the product complex of the gas-phase protolysis Ru(acac)3 + HCl → Ru(acac)2Cl + Hacac, doublet; Hacac: acetylacetone (enol), acac: acetylacetonate by PBE0-D3(BJ)//ωB97X-D3(BJ) (remark: not checked against measurements) -> enthalpy at 298 K relative to the separated reactants -42.6 kJ/mol
reactant complex (RC) of the protolysis BCl2OH(g) + H2O(g) → BCl(OH)2(g) + HCl(g), singlet state by ωB97M-V//ωB97X-D3(BJ) (remark: not checked against measurements) -> enthalpy at 298 K relative to the separated reactants -31.4 kJ/mol
reactant complex of the gas-phase protolysis Ti(N(CH3)2)3Cp + CH3OH → Ti(N(CH3)2)3(CH3O) + CpH, singlet state by PW6B95-D3(BJ)//ωB97X-D3(BJ) (remark: not checked against measurements) -> enthalpy at 298 K relative to the separated reactants -27.5 kJ/mol
post-reaction complex of the gas-phase protolysis Hf(CH3O)4 + HI → Hf(CH3O)3I + CH3OH, singlet state by r2SCAN-D4//ωB97X-D3(BJ) (remark: not checked against measurements) -> enthalpy at 298 K relative to the separated reactants -88.4 kJ/mol
intermediate of the gas-phase ligand exchange Ti(N(CH3)2)4 + SiH2I2 → Ti(N(CH3)2)3I + SiH2IN(CH3)2, in the singlet state, with the new bonds and those yet to be cleaved by r2SCAN-D4//ωB97X-D3(BJ) (remark: not checked against measurements) -> enthalpy at 298 K relative to the separated reactants -15.2 kJ/mol
product complex of the gas-phase reaction MoO2(acac)2 + Si(NH2)3 → MoO(acac)2 + Si(O)(NH2)3, doublet; second reactant: a molecular model of a K centre, which is a threefold Si with an unpaired electron; surface modeled: silicon nitride; acac: acetylacetonate by PW6B95-D3(BJ)//ωB97X-D3(BJ) (ωB97X-V for some structures) (remark: not checked against measurements) -> enthalpy at 298 K relative to the separated reactants -354.3 kJ/mol
the reactant complex of the gas-phase protolysis Ta(CH3)3Cl2 + HCOOH → Ta(HCOO)(CH3)3Cl + HCl, singlet by PW6B95-D3(BJ)//ωB97X-D3(BJ) (remark: not checked against measurements) -> enthalpy at 298 K relative to the separated reactants -32.5 kJ/mol
the reactant complex of the gas-phase protolysis PtF6 + CH3OH → Pt(CH3O)F5 + HF, triplet by PBE0-D3(BJ)//ωB97X-D3(BJ) (remark: not checked against measurements; strong spin-orbit coupling is left out) -> enthalpy at 298 K relative to the separated reactants -138.5 kJ/mol
pre-reactive complex in the gas-phase insertion reaction of Ta(CH3)3Cl2 with SiHCl to give Ta(SiHClCH3)(CH3)2Cl2, singlet state by ωB97M-V//ωB97X-D3(BJ) (remark: not checked against measurements) -> enthalpy at 298 K relative to the separated reactants -72.9 kJ/mol
the product complex of the gas-phase protolysis Rh(C2H4)2Cp + PH3 → Rh(C2H4)2(PH2) + CpH, singlet by ωB97M-V//ωB97X-D3(BJ) (remark: not checked against measurements) -> enthalpy at 298 K relative to the separated reactants 39.1 kJ/mol
product complex of the gas-phase ligand exchange Zr(N(CH3)2)4 + SiH2Cl2 → Zr(N(CH3)2)3Cl + SiH2ClN(CH3)2, singlet state by ωB97M-V//ωB97X-D3(BJ) (remark: not checked against measurements) -> enthalpy at 298 K relative to the separated reactants -146.7 kJ/mol
intermediate of the gas-phase reaction Ru(cyclo[CHCHCHCHN])(EtCp) + Si(NH2)4 → Ru(cyclo[CHCHCHCHN])(NH2) + Si(NH2)3(cyclo[C(CH2CH3)CHCHCHCH]), singlet, with both the old and the new bonds; second reactant: a molecular model of an amino group; surface modeled: silicon nitride by PW6B95-D3(BJ)//ωB97X-D3(BJ) (remark: not checked against measurements) -> enthalpy at 298 K relative to the separated reactants 207.1 kJ/mol
gas-phase adduct of RuF5 with SiHCl3 preceding the silylation step that forms Ru(SiCl3)F4 and HF, multiplicity = 4 by r2SCAN-D4//ωB97X-D3(BJ) (remark: not checked against measurements) -> enthalpy at 298 K relative to the separated reactants -79.0 kJ/mol
reactant complex for gas-phase oxidative addition of Si2H6 to IrCl3 to give Ir(SiH3)2Cl3, spin multiplicity 3 by PW6B95-D3(BJ)//ωB97X-D3(BJ) (remark: not checked against measurements; strong spin-orbit coupling is left out) -> enthalpy at 298 K relative to the separated reactants -128.6 kJ/mol
reactant complex of the gas-phase abstraction Rh(Me-amd)(CO)2 + Cl → Rh(CH3NC(CH2)NCH3)(CO)2 + HCl, doublet; Me-amd: N,N'-dimethylacetamidinate by ωB97M-V//ωB97X-D3(BJ) (remark: not checked against measurements) -> enthalpy at 298 K relative to the separated reactants -185.2 kJ/mol
In(C2H5)2(CH3)···Zn(C2H5)(CH3) product complex formed by gas-phase ligand exchange between In(C2H5)(CH3)2 and Zn(C2H5)2, singlet state by ωB97M-V//ωB97X-D3(BJ) (remark: not checked against measurements) -> enthalpy at 298 K relative to the separated reactants -35.3 kJ/mol
pre-reaction complex of the gas-phase protolysis IrCl3 + (CH3)3CNH2 → Ir((CH3)3CNH)Cl2 + HCl, spin multiplicity 3 by PBE0-D3(BJ)//ωB97X-D3(BJ) (remark: not checked against measurements; strong spin-orbit coupling is left out) -> enthalpy at 298 K relative to the separated reactants -190.9 kJ/mol
the reactant complex of the gas-phase protolysis Sc(N(CH3)2)3 + HCOOH → Sc(N(CH3)2)2(HCOO) + HN(CH3)2, singlet by PW6B95-D3(BJ)//ωB97X-D3(BJ) (remark: not checked against measurements) -> enthalpy at 298 K relative to the separated reactants -58.3 kJ/mol
reactant complex (RC) of the protolysis Ti(OH)I3(g) + H2O(g) → Ti(OH)2I2(g) + HI(g), singlet state by PW6B95-D3(BJ)//ωB97X-D3(BJ) (remark: not checked against measurements; a structure keeps a stray imaginary mode) -> enthalpy at 298 K relative to the separated reactants -36.2 kJ/mol
the reactant complex of the gas-phase ligand exchange Ni(acac)2 + Si2H6 → NiH(acac) + CH3C(O)CHC(CH3)OSiH2SiH3, triplet; acac: acetylacetonate by r2SCAN-D4//ωB97X-D3(BJ) (remark: not checked against measurements; a ground state's spin is unsure) -> enthalpy at 298 K relative to the separated reactants -25.6 kJ/mol
product complex of the gas-phase abstraction Cu(dmap)2 + OH → Cu(CH3N(CH3)CHCH(CH3)O)(dmap) + H2O, singlet; dmap: 1-dimethylamino-2-propoxide by PW6B95-D3(BJ)//ωB97X-D3(BJ) (remark: not checked against measurements) -> enthalpy at 298 K relative to the separated reactants -192.8 kJ/mol
the product complex of the gas-phase protolysis PtF5I + HI → PtF4I2 + HF, triplet by PW6B95-D3(BJ)//ωB97X-D3(BJ) (remark: not checked against measurements; strong spin-orbit coupling is left out) -> enthalpy at 298 K relative to the separated reactants -219.6 kJ/mol
intermediate of the gas-phase ligand exchange Ru(CH3)Cp(CO)2 + GeH4 → RuHCp(CO)2 + GeH3CH3, singlet state, reacting bonds present: old Ru–C and new Ru–H only by r2SCAN-D4//ωB97X-D3(BJ) (remark: not checked against measurements) -> enthalpy at 298 K relative to the separated reactants 159.4 kJ/mol
reactant complex of the gas-phase abstraction Ti(N(CH3)2)2Cl2 + H → Ti(CH3NCH2)(N(CH3)2)Cl2 + H2, doublet state by r2SCAN-D4//ωB97X-D3(BJ) (remark: not checked against measurements) -> enthalpy at 298 K relative to the separated reactants -1.7 kJ/mol